First-principles data

According to r2SCAN+rVV10, FrNaCdS₂ in No. 119 has a hole effective mass in the ab plane of 2.9 m_e and a hole effective mass along c of 0.72 m_e. According to r2SCAN+rVV10, KLuGeS₄ in No. 4 has a hole effective mass along the b axis of 0.38 m_e, a valence-band hole effective mass at an angle of 7° to a of 4.5 m_e and a mh* (7° from c*) of 13 m_e. At the r2SCAN+U level, GaSnMoO₆ in No. 102 shows a hole effective mass in the ab plane of 2.6 m_e and a hole effective mass along c of 3.4 m_e. According to r2SCAN+U, BiMgFeO₅ in No. 14 has a hole effective mass along the b axis of 6.5 m_e, a hole effective mass at 8° from the c axis of 6.5 m_e and an effective hole mass along a direction tilted 8° from the normal to the b–c plane of 33 m_e. At the r2SCAN+rVV10 level, CsNpCl6 in R-3m shows a hole effective mass in the ab plane of 40 m_e and a hole effective mass along c of 32 m_e. According to r2SCAN+rVV10, Na4LiBr5 in R-3m has a hole effective mass in the ab plane of 3.3 m_e and a hole effective mass along c of 3.3 m_e. According to r2SCAN+rVV10, C₁₀H₁₀O₇ in No. 2 has a hole effective mass at 26° from [110] of 9.4 m_e, a hole effective mass at 24° from [11̄0] of 20 m_e and a mh* (17° from c*) of 29 m_e. At the r2SCAN+rVV10 level, C₂₈H₂₆N₂O₄Ti in No. 5 shows a valence-band hole effective mass at an angle of 15° to a of 3.0 m_e, a hole effective mass along the b axis of 9.8 m_e and a mh* (15° from c*) of 27 m_e. At the r2SCAN+rVV10 level, CsCuTcBr6 in P312 shows a hole effective mass in the ab plane of 37 m_e. At the r2SCAN+rVV10 level, GeSCl2 in Pnna shows a hole effective mass along the b axis of 2.0 m_e, an a-axis hole effective mass of 7.2 m_e and a hole effective mass along c of 7.8 m_e. At the r2SCAN+rVV10 level, RbAcSe₂ in No. 166 shows a hole effective mass in the ab plane of 1.2 m_e and a hole effective mass along c of 3.5 m_e. According to r2SCAN+U, Mg₃₀MnCrO₃₂ in No. 123 has a hole effective mass along c of 13 m_e. At the r2SCAN+rVV10 level, LaAg₂Cl₅ in No. 15 shows a hole effective mass at 2° from [101] of 2.3 m_e, a hole effective mass along the b axis of 4.1 m_e and a hole effective mass at 17° from [101̄] of 4.5 m_e. At the r2SCAN meta-GGA level, SrZnO₂ (strontium zinc oxide) in No. 122 shows a hole effective mass in the ab plane of 2.8 m_e and a hole effective mass along c of 0.97 m_e. According to r2SCAN meta-GGA, MnAlSi in No. 62 has an a-axis hole effective mass of 0.87 m_e and a hole effective mass along the b axis of 0.89 m_e. According to r2SCAN meta-GGA, KCuPaS3 in Cmcm has an a-axis hole effective mass of 23 m_e. At the r2SCAN meta-GGA level, RbLiHgF₄ in No. 11 shows a hole effective mass along the b axis of 17 m_e and a mh* (3° from c*) of 36 m_e. According to r2SCAN+rVV10, C₁₂H₁₈ in No. 148 has a hole effective mass in the ab plane of 1.5 m_e and a hole effective mass along c of 1.8 m_e. At the r2SCAN meta-GGA level, Na₂Ag₂US₄ in No. 12 shows a hole effective mass along the b axis of 0.83 m_e and a valence-band hole effective mass at an angle of 3° to a of 9.9 m_e. According to r2SCAN meta-GGA, ordered Rb₀.₇₅Li₀.₂₅Si in No. 62 has a hole effective mass along the b axis of 0.73 m_e, a hole effective mass along c of 2.4 m_e and an a-axis hole effective mass of 9.1 m_e. At the r2SCAN+U level, CdNiRhF₆ in No. 163 shows a hole effective mass in the ab plane of 7.5 m_e and a hole effective mass along c of 8.7 m_e. According to r2SCAN+rVV10, K₂CaUSe₄ in No. 10 has a hole effective mass along the b axis of 0.59 m_e, an effective hole mass along a direction tilted 6° from the normal to the b–c plane of 18 m_e and a hole effective mass at 6° from the c axis of 38 m_e. At the r2SCAN meta-GGA level, CrCoGe in No. 62 shows a hole effective mass along c of 1.3 m_e, an a-axis hole effective mass of 1.6 m_e and a hole effective mass along the b axis of 2.0 m_e. At the r2SCAN+rVV10 level, C₆H₈FeN₈O₂S₂ in No. 15 shows an a-axis hole effective mass of 24 m_e and a hole effective mass along the b axis of 32 m_e. According to r2SCAN+U+rVV10, Ca₃MnI₈ in No. 166 has a hole effective mass in the ab plane of 1.9 m_e and a hole effective mass along c of 1.3 m_e. According to r2SCAN meta-GGA, SrGdAgS₃ in No. 12 has a hole effective mass along the b axis of 0.35 m_e, a hole effective mass along c of 0.69 m_e and a hole effective mass perpendicular to the bc plane of 47 m_e. According to r2SCAN+rVV10, TlScSeS in No. 160 has a hole effective mass in the ab plane of 0.72 m_e and a hole effective mass along c of 0.16 m_e. According to r2SCAN meta-GGA, Sr₃Sm₂PuN₆ in No. 12 has an effective hole mass along a direction tilted 11° from the normal to the b–c plane of 1.1 m_e, a hole effective mass along the b axis of 1.5 m_e and a hole effective mass at 11° from the c axis of 1.9 m_e. According to r2SCAN meta-GGA, YWO₄Br in No. 2 has an a-axis hole effective mass of 0.40 m_e. According to r2SCAN meta-GGA, RbPa(PO₄)₂ in No. 147 has a hole effective mass in the ab plane of 4.2 m_e and a hole effective mass along c of 4.0 m_e. According to r2SCAN+U+rVV10, RbCoCl3 in P63/mmc has a hole effective mass in the ab plane of 3.1 m_e and a hole effective mass along c of 2.6 m_e. According to r2SCAN+rVV10, SrCaSb in I4/mmm has a hole effective mass in the ab plane of 1.9 m_e and a hole effective mass along c of 3.0 m_e.